Computed values

[vdW-DF-C09] RhIr4 (10-11) (No. 166), 7.0 Å thick: vacuum work function = 4.95 eV
[PET-MAD-S 1.6 (machine-learned potential)] IrRh2Al8 (P1), neutral N interstitial, 33-atom cell, from the pure elements: energy of formation = -0.15 eV
[DFT (r2SCAN)] SrCa3Mg (Pm-3m), Eu substituting for Sr, 1 in 6: density of states within about 0.4 eV of the Fermi energy = 0.999 states/eV per atom, electron spin polarization in an energy window around E_F = 7.70 %, total magnetic moment per cell = 5.322 μB, highest spin magnetic moment among all atomic sites = 6.721 μB
[LDA+U] SnTi2Ca2O8 (110) (No. 12), 5.3 Å thick (remark: doubtful: it includes the strain energy of another functional's geometry): specific surface energy = 1.22 J/m2
[DFT (r2SCAN)] AlFe2Cr (110) (No. 123), 5.9 Å thick (remark: doubtful: the run may have ended in a false, metastable or unconverged electronic or spin state): specific surface energy = 2.50 J/m2
[DFT-PBEsol] GaLa6Sb2, film, in (10-10) orientation,, ≈15-Å-thick layer, indices in the ordered crystal's lattice basis: length of lattice vector a = 4.373 Å, length of lattice vector b = 8.514 Å, avg. NN distance r_NN = 3.157 Å, thickness between the outermost atoms = 12.93 Å
[vdW-DF-cx] InNbTi2 (110) (No. 225), 11.6 Å thick: density of states within about 0.2 eV of the Fermi energy = 1.174 states/eV per atom
[DFT (r2SCAN)] Cd4KRbCs2Sb4 (No. 12) (remark: doubtful: it includes the strain energy of another functional's geometry): enthalpy of mixing ΔH_mix from the P-3m1 end members CsKCd2Sb2 and CsRbCd2Sb2 = 1.675 meV/atom
[PET-OMat-S (machine-learned potential)] Sn2Ta2ZrHf (No. 42): elastic stiffness constant C44 = 29.23 GPa, Poisson's ratio from the Hill-averaged bulk and shear moduli = 0.355, v_L (polycrystal) = 4.041 km s⁻¹, speed of sound (shear waves, polycrystal) = 1.916 km s⁻¹, Debye temperature from elastic constants = 231.9 K
[r2SCAN+rVV10] AlCuNiNb (No. 216): ΔE_f = -0.29 eV per atom
[DFT (r2SCAN)] Si4AsN3O2 (No. 1): harmonic average of the effective mass of holes over crystal directions = 2.488 m0, median photon energy hν for optical transitions = 8.339 eV
[vdW-DF2] Sn2Pt2S5Se3 (P3m1), Ga substituting for Pt (next to 6 S), 1 in 6: energy of substitution = -0.10 eV